DFT results

Task: estimate the LDA result for a neutral O interstitial in Co5Se8 (I-4m2) (26-atom cell).
Answer: D(E) averaged from about 0.4 eV below to about 0.4 eV above EF 0.730 states/eV per atom

Q: What does PBEsol+SOC give for a Ce-for-Y substitution (Ce_Y) in tetragonal YCoGe (yttrium cobalt germanide) (P4/nmm) (1 in 8)?
A: The D(E) averaged from about 0.4 eV below to about 0.4 eV above EF is 1.057 states/eV per atom, the total spin magnetic moment of the cell is 2.772 μB, the max. atomic spin moment ms is 0.444 μB and the highest atom-resolved orbital moment mL in absolute value is 0.034 μB.

Task: estimate the r2SCAN result for Fe substituting for Cu in Pt7Cu2 (P-31m) (1 in 6).
Answer: D(E) averaged from about 0.4 eV below to about 0.4 eV above EF 0.919 states/eV per atom, spin polarisation of the electronic states near the Fermi level -4.19 %, total spin magnetic moment of the cell 5.275 μB and max. atomic spin moment ms 3.628 μB

Q: What does SCAN+rVV10 give for an Au-for-Pt substitution (Au_Pt) (next to 8 Pt and 4 W) in tetragonal W-Pt-Ni compound WPt6Ni (P4/mmm) (1 in 24)?
A: The D(E) averaged from about 0.4 eV below to about 0.4 eV above EF is 0.695 states/eV per atom, the spin polarisation of the electronic states near the Fermi level is -23.57 %, the total spin magnetic moment of the cell is 5.41 μB and the max. atomic spin moment ms is 1.069 μB.

Task: estimate the r2SCAN result for a Mg-for-In substitution (Mg_In) in orthorhombic La-Ni-In compound LaNi2In (Pmma) (1 in 8).
Answer: D(E) averaged from about 0.4 eV below to about 0.4 eV above EF 0.654 states/eV per atom

Q: What does HSE06 give for orthorhombic W-Ru-Cu-Al compound W2RuCuAl4 (Pmm2)?
A: The D(E) averaged from about 0.4 eV below to about 0.4 eV above EF is 0.362 states/eV per atom.

Q: What does BEEF-vdW give for a neutral Y-on-Al antisite in YSc2AlC (P4/mmm) (30-atom cell)?
A: The D(E) averaged from about 0.4 eV below to about 0.4 eV above EF is 0.608 states/eV per atom.

Task: estimate the r2SCAN result for Pt substituting for Pd (site 3 of 3) in Sr2Pd4Ge3Si (P-4m2) (1 in 16).
Answer: D(E) averaged from about 0.4 eV below to about 0.4 eV above EF 0.477 states/eV per atom

Task: estimate the PBEsol result for a Pd-for-Cu substitution (Pd_Cu) in cubic Ti-Cu-Al compound TiCu2Al (Fm-3m) (1 in 16).
Answer: D(E) averaged from about 0.4 eV below to about 0.4 eV above EF 0.444 states/eV per atom

Q: What does HSE06 give for a P-for-N substitution (P_N) (next to 1 Ga and 3 In) in monoclinic InGaNAs (Cm) (1 in 8)?
A: The D(E) averaged from about 0.4 eV below to about 0.4 eV above EF is 0.080 states/eV per atom.

Task: estimate the r2SCAN result for an In-for-Tl substitution (In_Tl) in rhombohedral LiTl2TiCl6 (lithium thallium titanium chloride) (R-3) (1 in 8) (remark: doubtful: the run may have ended in a false, metastable or unconverged electronic or spin state).
Answer: D(E) averaged from about 0.4 eV below to about 0.4 eV above EF 0.159 states/eV per atom, spin polarisation of the electronic states near the Fermi level 99.82 % and max. atomic spin moment ms 0.880 μB

Task: estimate the AM05 result for tetragonal Zr2Ti3VC6 (zirconium titanium vanadium carbide) (P4/mmm).
Answer: D(E) averaged from about 0.4 eV below to about 0.4 eV above EF 0.285 states/eV per atom

Q: What does r2SCAN+D3(BJ) give for a Sn-for-S substitution (Sn_S) in 2H-tantalum(IV) sulfide (P63/mmc) (6.25% Sn) (remark: doubtful: the average over energy may be far from the value at the Fermi level itself, and can even change the other way)?
A: The D(E) averaged from about 0.4 eV below to about 0.4 eV above EF is 0.442 states/eV per atom.

Task: estimate the HSEsol result for monoclinic Ag-Au-Cu-Sn compound AgAu3Cu2Sn2 (Pm).
Answer: D(E) averaged from about 0.4 eV below to about 0.4 eV above EF 0.280 states/eV per atom

Task: estimate the PBEsol result for a Te-for-P substitution (Te_P) in orthorhombic CrCoP (chromium cobalt phosphide) (Pnma) (1 in 8).
Answer: D(E) averaged from about 0.4 eV below to about 0.4 eV above EF 0.955 states/eV per atom, spin polarisation of the electronic states near the Fermi level 31.34 %, total spin magnetic moment of the cell 15.38 μB and max. atomic spin moment ms 1.723 μB

Task: estimate the PBEsol result for a Mg-for-Si substitution (Mg_Si) in tetragonal Pt2Si (diplatinum silicide) (I4/mmm) (1 in 8) (remark: doubtful).
Answer: D(E) averaged from about 0.4 eV below to about 0.4 eV above EF 0.313 states/eV per atom

Task: estimate the LAK result for triclinic La-Rh-Al compound LaRhAl11 (P-1).
Answer: D(E) averaged from about 0.4 eV below to about 0.4 eV above EF 0.365 states/eV per atom

Task: estimate the PBEsol result for trigonal NbSi4C5 (P3m1).
Answer: D(E) averaged from about 0.4 eV below to about 0.4 eV above EF 0.238 states/eV per atom

Task: estimate the PBEsol result for orthorhombic IrRuRh4Ni2Al8 (Imm2).
Answer: D(E) averaged from about 0.4 eV below to about 0.4 eV above EF 0.378 states/eV per atom and energy relative to the composition-weighted average of RuRh2NiAl4 and IrRh2NiAl4 in their Amm2 forms 2.097 meV atom⁻¹

Q: What does HSE06 give for a neutral vacant N site (Va_N) (site 4 of 6) in tetragonal ZrTiN2 (zirconium titanium nitride) (P4mm) (48-atom cell)?
A: The D(E) averaged from about 0.4 eV below to about 0.4 eV above EF is 0.340 states/eV per atom.

Q: What does vdW-DF2 give for a neutral vacant Pt site (Va_Pt) in rhombohedral V-Co-Pt compound VCo2Pt (R-3m) (36-atom cell) (remark: doubtful)?
A: The D(E) averaged from about 0.4 eV below to about 0.4 eV above EF is 0.856 states/eV per atom, the spin polarisation of the electronic states near the Fermi level is -19.43 %, the total spin magnetic moment of the cell is 7.569 μB and the max. atomic spin moment ms is 0.659 μB.

Task: estimate the r2SCAN result for a neutral vacant Mg site (Va_Mg) in hexagonal Mg-Pt-Pd-Zn compound Mg3PtPd2Zn3 (P-62m) (27-atom cell).
Answer: D(E) averaged from about 0.4 eV below to about 0.4 eV above EF 0.330 states/eV per atom

Q: What does PBEsol give for hexagonal Pt-Al compound Pt3Al2 (P63/mmc)?
A: The D(E) averaged from about 0.4 eV below to about 0.4 eV above EF is 0.213 states/eV per atom, the Voigt–Reuss–Hill shear modulus is 85.98 GPa, the Young's modulus (Voigt–Reuss–Hill average) is 222.4 GPa, the C11 is 370.9 GPa, the C12 is 138.1 GPa and the C13 is 85.56 GPa.

Task: estimate the mBEEF result for Y2Ir3Ga (R-3m).
Answer: D(E) averaged from about 0.4 eV below to about 0.4 eV above EF 0.620 states/eV per atom